First-principles data

- Ta₂V₃W (space group R3̄m), neutral tantalum antisite on the vanadium site, periodic cell with 24 atoms: r2SCAN mean radial shift ⟨Δr⟩ of the defect's first neighbours (negative if inward) 0.049 Å, displacement d_max of the most displaced host atom 0.051 Å
- shandite-type Pd₃Tl₂S₂, neutral sulfur-site vacancy, periodic cell with 28 atoms: r2SCAN mean radial shift ⟨Δr⟩ of the defect's first neighbours (negative if inward) 0.022 Å, displacement d_max of the most displaced host atom 0.186 Å